{"formula": "NiHf₃", "sg": "Pm3̄n, #223", "xc": "DFT (r2SCAN)", "Hf 5d contribution to N(E_F) in states per eV per Hf atom": 1.30, "Ni 3d contribution to N(E_F) in states per eV per Ni atom": 0.48}
{"formula": "InPt₂ScSr", "sg": "I4̄m2, #119", "xc": "DFT (r2SCAN)", "Sr 4d contribution to N(E_F) in states per eV per Sr atom": 0.45, "Sc 3d contribution to N(E_F) in states per eV per Sc atom": 0.75, "Pt 5d contribution to N(E_F) in states per eV per Pt atom": 0.20, "In 5s contribution to N(E_F) in states per eV per In atom": 0.055, "In 5p contribution to N(E_F) in states per eV per In atom": 0.64}
{"formula": "GaCo₂Ca", "sg": "Pmma, #51", "xc": "DFT (r2SCAN)", "Ca 3d contribution to N(E_F) in states per eV per Ca atom": 0.24, "Co 3d contribution to N(E_F) in states per eV per Co atom": 0.45, "Ga 4s contribution to N(E_F) in states per eV per Ga atom": 0.039, "Ga 4p contribution to N(E_F) in states per eV per Ga atom": 0.43}
{"formula": "Ga₁₂Co₆Ba", "sg": "R3̄m, #166", "xc": "DFT (r2SCAN)", "Ba 5d contribution to N(E_F) in states per eV per Ba atom": 0.15, "Co 3d contribution to N(E_F) in states per eV per Co atom": 0.86, "Ga 4s contribution to N(E_F) in states per eV per Ga atom": 0.047, "Ga 4p contribution to N(E_F) in states per eV per Ga atom": 0.22}
{"formula": "Ga₄IrFeSc₂", "sg": "Amm2, #38", "xc": "DFT (r2SCAN)", "Sc 3d contribution to N(E_F) in states per eV per Sc atom": 0.68, "Fe 3d contribution to N(E_F) in states per eV per Fe atom": 1.01, "Ir 5d contribution to N(E_F) in states per eV per Ir atom": 0.42, "Ga 4s contribution to N(E_F) in states per eV per Ga atom": 0.025, "Ga 4p contribution to N(E_F) in states per eV per Ga atom": 0.24}
{"formula": "Al₄CoNd", "sg": "Pmma, #51", "xc": "DFT (r2SCAN)", "Nd 5d contribution to N(E_F) in states per eV per Nd atom": 0.53, "Co 3d contribution to N(E_F) in states per eV per Co atom": 0.43, "Al 3p contribution to N(E_F) in states per eV per Al atom": 0.099}
{"formula": "Pd₁₂MoMg₃", "sg": "P4/mmm, #123", "xc": "DFT (r2SCAN)", "Mo 4d contribution to N(E_F) in states per eV per Mo atom": 1.12, "Pd 4d contribution to N(E_F) in states per eV per Pd atom": 0.71}
{"formula": "AuPt₄Y", "sg": "F4̄3m, #216", "xc": "DFT (r2SCAN)", "Y 4d contribution to N(E_F) in states per eV per Y atom": 0.28, "Pt 5d contribution to N(E_F) in states per eV per Pt atom": 0.46, "Au 5d contribution to N(E_F) in states per eV per Au atom": 0.050}
{"formula": "CoLa₂", "sg": "Pnma, #62", "xc": "DFT (r2SCAN)", "La 5d contribution to N(E_F) in states per eV per La atom": 0.74, "La 4f contribution to N(E_F) in states per eV per La atom": 0.073, "Co 3d contribution to N(E_F) in states per eV per Co atom": 0.44}
{"formula": "Au₄La₃Si₄", "sg": "Immm, #71", "xc": "DFT (r2SCAN)", "La 5d contribution to N(E_F) in states per eV per La atom": 0.41, "La 4f contribution to N(E_F) in states per eV per La atom": 0.046, "Au 5d contribution to N(E_F) in states per eV per Au atom": 0.091, "Si 3p contribution to N(E_F) in states per eV per Si atom": 0.22}
{"formula": "ZnCuPd₆", "sg": "P4/mmm, #123", "xc": "DFT (r2SCAN)", "Pd 4d contribution to N(E_F) in states per eV per Pd atom": 1.21, "Cu 3d contribution to N(E_F) in states per eV per Cu atom": 0.20, "Zn 3d contribution to N(E_F) in states per eV per Zn atom": 0.008}
{"formula": "YAu2Zn6", "sg": "P4/mmm", "xc": "DFT (r2SCAN)", "Y 4d contribution to N(E_F) in states per eV per Y atom": 0.78, "Au 5d contribution to N(E_F) in states per eV per Au atom": 0.074, "Zn 3d contribution to N(E_F) in states per eV per Zn atom": 0.006}
{"formula": "CaRhGeSi2", "sg": "I4mm", "xc": "DFT (r2SCAN)", "Ca 3d contribution to N(E_F) in states per eV per Ca atom": 0.24, "Rh 4d contribution to N(E_F) in states per eV per Rh atom": 0.37, "Ge 4s contribution to N(E_F) in states per eV per Ge atom": 0.033, "Ge 4p contribution to N(E_F) in states per eV per Ge atom": 0.31, "Si 3p contribution to N(E_F) in states per eV per Si atom": 0.27}
{"formula": "Ti₂Co₂La₃SrO₁₂", "sg": "C222, #21", "xc": "r2SCAN+U", "Sr 4d contribution to N(E_F) in states per eV per Sr atom": 0.009, "La 5d contribution to N(E_F) in states per eV per La atom": 0.017, "La 4f contribution to N(E_F) in states per eV per La atom": 0.010, "Co 3d contribution to N(E_F) in states per eV per Co atom": 1.79, "Ti 3d contribution to N(E_F) in states per eV per Ti atom": 0.031, "O 2p contribution to N(E_F) in states per eV per O atom": 0.099}
{"formula": "NbRh₂Si", "sg": "P4/mmm, #123", "xc": "DFT (r2SCAN)", "Rh 4d contribution to N(E_F) in states per eV per Rh atom": 0.34, "Nb 4d contribution to N(E_F) in states per eV per Nb atom": 0.79, "Si 3p contribution to N(E_F) in states per eV per Si atom": 0.057}
{"formula": "Cu₂Mg₃Ca", "sg": "P6/mmm, #191", "xc": "DFT (r2SCAN)", "Ca 3d contribution to N(E_F) in states per eV per Ca atom": 0.54, "Cu 3d contribution to N(E_F) in states per eV per Cu atom": 0.049}